We ran HSE06 hybrid DFT on SrSbAsO6 (P312) and found that its calculated direct gap E_g,dir is 5.296 eV. We ran GGA-PBEsol on SnSi4C (100) (No. 44) (3.6 Å film) and found that its calculated direct gap E_g,dir is 1.177 eV. When NaAg2AsO4 (100) (No. 121) (4.9 Å film) is calculated with HSE06 hybrid DFT, the calculated direct gap E_g,dir is 2.482 eV. When a freestanding sheet of Zr2SSe3 (No. 31) (2 layers) is calculated with HSE06+D3, the calculated direct gap E_g,dir is 1.258 eV. We ran HSE06 hybrid DFT on Zr2TiGeO8 (010) (No. 44) (9.9 Å film) and found that its calculated direct gap E_g,dir is 3.472 eV. When SrAg2S2 (0001) (No. 164) (13.8 Å film) is calculated with HISS+SOC, the calculated direct gap E_g,dir is 2.306 eV. When the (100) surface of RbLiBr2 (P4/nmm) (10.0 Å film) is calculated with WC, the calculated direct gap E_g,dir is 4.280 eV. We ran HSE06 hybrid DFT on InAl2NP2 (No. 119) and found that its calculated direct gap E_g,dir is 1.049 eV and its directionally averaged hole effective mass (harmonic mean) is 0.289 m0. We ran HSE06 hybrid DFT on a (100) film of Ba2Cu2O3 (about 13 Å thick (on the ordered crystal's own axes)) and found that its calculated direct gap E_g,dir is 3.376 eV. When Pb3Sn2Se2Te3 (11-20) (No. 160) (6.6 Å film) is calculated with HSEsol, the calculated direct gap E_g,dir is 0.981 eV. When La2Pt2SbP (11-20) (No. 156) (8.8 Å film) is calculated with HSE06 hybrid DFT, the calculated direct gap E_g,dir is 0.532 eV. We ran HISS+SOC on the (010) surface of Ag2SiSe3 (P21/c) (6.9 Å film) and found that its calculated direct gap E_g,dir is 2.642 eV. We ran HISS on GaAl2As3 (010) (No. 31) (12.1 Å film) and found that its calculated direct gap E_g,dir is 2.435 eV. When KTcO3 (001) (No. 11) (6.5 Å film) is calculated with HISS, the calculated direct gap E_g,dir is 3.625 eV. When a sheet of Al2Si2P3Br3 (P31m) (2 layers) is calculated with HSE06+D3, the calculated direct gap E_g,dir is 3.103 eV. When MgZn2SSe2 (100) (No. 119) (6.0 Å film) is calculated with GGA-PBEsol, the calculated direct gap E_g,dir is 2.113 eV. We ran LDA (VWN) on a freestanding sheet of LaAt3 (No. 63) (2 layers) and found that its calculated direct gap E_g,dir is 1.553 eV. We ran r2SCAN meta-GGA on Cd3HgS2Se2 (11-20) (No. 160) (4.2 Å film) and found that its calculated direct gap E_g,dir is 2.072 eV. We ran HSE06 hybrid DFT on zinc blende indium monophosphide (110) (No. 216) (14.5 Å film) and found that its calculated direct gap E_g,dir is 1.731 eV. In the lab, bulk InP (sphalerite, F-43m) shows a band gap of 1.35 eV (at Γ). When the (11-20) surface of Sc2In3N5 (R3m) (7.0 Å film) is calculated with HSE06 hybrid DFT, the calculated direct gap E_g,dir is 1.865 eV. When Cd2Zn3S5 (010) (No. 8) (5.8 Å film) is calculated with HSE06 hybrid DFT, the calculated direct gap E_g,dir is 3.132 eV. When a freestanding sheet of Nb3TeCl7 (No. 164) (2 layers) is calculated with rVV10, the calculated direct gap E_g,dir is 0.704 eV. When Cs2AgCuBr6 (100) (No. 139) (11.1 Å film) is calculated with HISS+SOC, the calculated direct gap E_g,dir is 1.258 eV. When a (11-20)-oriented slab of SrAlSiH (about 8 Å thick, with F for the outermost H) is calculated with HISS, the calculated direct gap E_g,dir is 1.652 eV.